Simulation summary

| formula | space group | case | functional | remark | isotropic ²⁷Al hyperfine coupling a [MHz] | axial ²⁷Al hyperfine coupling b (A∥ = a + 2b) [MHz] |
|---|---|---|---|---|---|---|
| wurtzite AlN | P63mc | Hf on Al's site next to a vacancy of N, charge -1, spin 1/2, about C1 symmetry, nucleus: Al with 3 N at 1.93 to 1.96 Å, 2.84 Å from the atom with the most spin | DD-PBE0 on HSE06 geometries | the isotropic part lacks core polarization | 190 | 14.2 |
| alpha-aluminum(III) oxide | R-3c | Ge-Cl pair (Ge<sub>Al</sub>–Cl<sub>O</sub>), charge -1, spin 1/2, about C1 symmetry, nucleus: Al with 5 O at 1.80 to 1.99 Å and 1 Cl at 2.12 Å, 4.4 Å from the atom with the most spin | r²SCAN on HSE06 geometries | the isotropic part lacks core polarization | 15.9 | 1.18 |